InGaZnO4 (amorphous, quench rate = 3 K/ps), Ga atom (bonded to 4 O at 1.81 to 1.93 Å), melt-quench model no. 6, without defects
functional: LAK on r2SCAN geometries
remark: such values missed their lab check; a learned potential made the glass
gallium-71 quadrupolar coupling C_Q: -22.7 MHz

gas-phase ligand-exchange reaction NbBr5 + BCl3 → NbBr4Cl + BBrCl2
functional: r2SCAN-D4//ωB97X-D3(BJ)
remark: not checked against measurements
enthalpy change from reactants to products at 298 K: 10.5 kJ/mol

neutral complex [Pt(C2H4NO2)2] in water, square planar, singlet, ligand bound by 2 amine N and 2 carboxyl O; ligand, in any protonation state: glycinate
functional: ωB97M-V/SMD//B3LYP-D4 with no outer waters
HOMO eigenvalue: -9.467 eV
E_LUMO (possibly a diffuse state): 0.751 eV
implicit solvation energy: -197.0 kJ/mol
magnitude of the dipole moment: 21.20 D

HfSSe monolayer (S-Hf-Se from the bottom) on HfSe2, the upper layer displaced by 7/12 of the long diagonal of the cell relative to AbC CbA stacking, bottom-up stacking notation with anions in capitals, lattice-matched by strain, the AbC AcB registry lies at 1/3
functional: r2SCAN+rVV10
remark: not checked against measurements
E_tot − E_tot(AbC AcB stacking): 6.31 meV per unit cell
interlayer spacing d (between the facing atomic planes): 3.193 Å
change in electrostatic potential from the bottom vacuum to the top vacuum: -81.6 mV

HfZrO4 (Pc), N on O's site next to Sc on Hf's site, polar orthorhombic phase, Hf and Zr in alternate (001) planes, charge 0, at a 3-fold site of O, C1 symmetry, local vibrational mode: the only one, mainly a stretch of O-N
functional: r2SCAN
remark: may lie within the host's longitudinal optical band
fractional contribution of the defect's nitrogen atom to the kinetic energy of the mode: 0.51
normalized kinetic energy distribution (KED) weight in the mode for a neighboring O atom 1.52 Å away from the defect's N: 0.33

polar orthorhombic (Pca21) ZrO2 with Y on 3.12% of the cation sites and Cl on 1.56% of the anion sites, stress-free, one quasi-random Zr31YO63Cl cell
functional: r2SCAN+rVV10
effective coordination number (ECN) of Cl: 3.1
average bond length l_av of Cl: 2.484 Å

the reaction NH3* + O* → NH2* + OH* on Si/Ti-terminated C54-TiSi2(131) (axes a < b < c)
functional: r2SCAN+rVV10//rev-vdW-DF2
remark: not checked against measurements
surface reaction energy ΔE, each adsorbate in its own cell: 0.84 eV

B4C (Cm), interstitial Ag
functional: r2SCAN
remark: the guest may have taken a host atom's site
Bader charge of the Ag atom in charge state -2: 0.44 e
Bader charge of the Ag atom in charge state -3: 0.35 e

amorphous phase of Na2Si2O5, reaction Na-O + H2 → Na-H + H-O of one molecule with one Na-O bond, at one 2.34 Å bond picked for a low transition state and for a low product, with the attacked Na bonded to 4 O, and the leaving O to 1 Si and 3 Na at angles of 101°, 104° and 135° to the bond, at the transition state
functional: r2SCAN+rVV10
remark: a learned potential made the glass; other bonds change too; the attacked bond doesn't fully break
Bader charge on the attacked Na atom: 0.86 e
Bader charge on the leaving O atom: -1.46 e
partial charge (Bader) on the attacking H of the molecule: -0.78 e
Bader charge on the transferred H atom: 0.61 e

WSi2 (I4/mmm, No. 139), K-for-Si substitution, chemical potentials bounded by the elemental phases or spontaneous vacancy formation, competing compounds not considered
functional: r2SCAN
remark: not checked against measurements; may not be converged with the cell's size
dissolution energy of K from bulk K (W-rich): 6.58 eV
dissolution energy of K from bulk K (Si-rich): 7.05 eV

reaction Pt(CH3)3(Cp)* → Pt(cyclo[CCHCHCHCH])(CH3)3* + H* on Si-terminated PtSi(011) (axes b < a < c) precovered with 5.7 Cl per nm², in-plane cell area 1.58 nm²
functional: harmonic transition-state theory on rev-vdW-DF2
remark: this method missed its lab check on clean surfaces' barriers; the surface itself rearranges; the layer rearranges into a higher form than its reference, and a lower one may exist; may be too fast, as any rise to the separated fragments isn't counted
200 °C forward rate constant, log10(k/s⁻¹): -0.8
300 °C forward rate constant, log10(k/s⁻¹): 1.4
400 °C forward rate constant, log10(k/s⁻¹): 2.9
log₁₀ of the reaction probability per gas-surface collision at 300 °C, without blocking by the layer: -13.1

monoclinic P21/c Hf0.5Zr0.5O2 with 3.12% Mg substitution on the cation sublattice and, on the O sublattice, 1.56% charge-compensating plus 1.56% uncompensated vacancies, zero stress, one Zr16Hf15MgO62 special quasirandom structure (SQS)
functional: r2SCAN+rVV10
Z*(Mg), mean: 2.35 e
Z*(Hf), mean: 5.15 e
Z*(Zr), mean: 5.12 e
Z*(O), mean: -2.60 e

CH3OH* dissociation to CH3O* + H* on F/Ir(211) with 12.8 F atoms/nm², in-plane cell area 1.09 nm²
functional: RPBE//rev-vdW-DF2
remark: the layer rearranges into a higher form than its reference, and a lower one may exist; the barrier may be far too high, as the path may not begin at the reactant's lowest pose
reverse barrier referenced to the products adsorbed separately: 0.60 eV

initially clean Si(111)-(2×2) adatom–rest-atom surface after adsorption of 3.9 I atoms per nm², surface area of 1.53 nm² per cell
functional: r2SCAN+rVV10
remark: a rebuilt layer, which a real surface needn't reach
number of broken back bonds per cell: 6

hydroxylated α-Al2O3(1-102) slab bearing 4.1 terminal and 4.1 bridged OH per square nanometer of surface, band of the O-H stretch of weakly hydrogen-bonded OH bonded to Al (one mode per cell) at the reacting site after the step O-H* + HfCl4 → O-HfCl3* + HCl, in-plane cell area of 1.2 nm²
functional: r2SCAN+rVV10
remark: not checked against measurements; the product may have lower forms
infrared intensity per cell for polarization perpendicular to the surface: 12 km/mol

NH-decorated O vacancy near the interface of monoclinic HfO2(001) on an amorphous SiO2 layer, 0.7 Å from interface 1, on the monoclinic HfO2 side
functional: r2SCAN
remark: one site in one model; the passivant doesn't stay bonded at the defect; the same calculation in HSE06 missed its lab check
(+3/+2) charge transition level above the VBM of monoclinic HfO2: 0.81 eV
(0/-2) charge transition level above the VBM of monoclinic HfO2: 4.02 eV

isolated Co adatom on the bare NiAl(110) surface
functional: RPBE
remark: the same calculation in r2SCAN+rVV10 missed its lab check on metal adatoms
atomic adsorption energy with respect to the isolated atom (negative means binding): -2.949 eV

cubic Y2O3, Fe-for-Y substitution, at the 8a Wyckoff position with 6 O nearest neighbours, average distance 2.28 Å
functional: r2SCAN with HSE06 band edges
remark: less sure for a partly filled d or f shell; the carriers may be the host's own; a charge may not be stable; the host's gap may be too narrow; this method missed its lab check
E(−/2−) - E_VBM: 5.29 eV
E_CBM - E(−/2−): 0.37 eV

HF2⁻ attack, with NH4⁺ present, on the Si-O bond of the BSG cluster Si(OH)3-OB(OH)2 in water, extra explicit H2O: 3, etchant: 1 mol/L, preassociated, mechanism: associative
functional: ωB97M-V/C-PCM//B3LYP-D4
remark: this method missed its lab check; the change with temperature is unreliable
decadic logarithm of the Eyring–Polanyi rate per bond in s⁻¹ at 80 °C with the pre-formed etchant complex at 1 mol dm⁻³: 5.2

CaF2(111) surface, ligand transfer F* + Hacac → acac* + HF, which hands acac to a top Ca atom (originally bonded to 7 F), surface area of 1.52 nm² per cell
functional: r2SCAN+rVV10
zero-point correction to the activation barrier from the adsorbed state: -0.08 eV
ZPE correction to E_TS (referenced to separated reactants): -0.03 eV
ZPE correction to the adsorption energy before reaction: 0.05 eV
ΔZPE of reaction (separated reactants → separated products): -0.07 eV

amorphous Ga-Zn oxide (Ga:Zn = 1:2), O atom (bonded to 1 Ga and 2 Zn; 3.24 Å from the defect) at an O vacancy holding one H (charge -1; as H on metal; the missing O was bonded to 1 Ga and 2 Zn; nearest metals Zn at 1.3 Å, Zn at 2.0 Å, Ga at 2.7 Å, Ga at 3.2 Å and Ga at 3.4 Å)
functional: LAK on r2SCAN geometries
remark: such values missed their lab check; a learned potential made the glass; metals trap two of the electrons, and in HSE06 such forms are almost never as stable as charge +1; the sign means little, as η is near 1
NQCC C_Q for ¹⁷O: 4.38 MHz

polar orthorhombic HfO2 (Pca2_1, No. 29), complex formed by a Sc-for-Hf substitution and a Ta-for-Hf substitution, lowest-energy configuration for each charge state
functional: r2SCAN
remark: the supercell may bias an open shell's anisotropy; not checked against measurements
lowest principal elastic dipole moment at charge +1 and E_F = E_v (positive sign: defect expands the lattice): -6.5 eV
intermediate principal double-force moment of the defect (elastic dipole, positive = expansive), charge +1, Fermi level at the top of the valence band: -3.0 eV
maximum eigenvalue of the elastic dipole tensor P_ij for q = +1 and E_F = E_VBM (positive = expansive): -1.4 eV

wz-Al0.75Sc0.25N alloyed with As at an anion fraction of 2.08%, unstressed, one Al36Sc12N47As SQS, +P to −P along the lowest unconstrained path located, 48 f.u. switched
functional: HSE06 on r2SCAN+rVV10 geometries
theoretical band-gap energy (at the transition state): 3.6 eV

gaseous MoCpBr2, name: dibromo(cyclopentadienyl)molybdenum
functional: binary-encounter-Bethe (BEB) theory on G0W0 levels//ωB97X-D3(BJ)
remark: not checked against measurements
Maxwell-averaged electron ionisation rate coefficient ⟨σv⟩ at T_e = 2 eV: 1.4e-15 m³/s
Maxwell-averaged electron ionisation rate coefficient ⟨σv⟩ at T_e = 3 eV: 9e-15 m³/s
Maxwell-averaged electron ionisation rate coefficient ⟨σv⟩ at T_e = 5 eV: 4.9e-14 m³/s
Maxwell-averaged electron ionisation rate coefficient ⟨σv⟩ at T_e = 10 eV: 2.2e-13 m³/s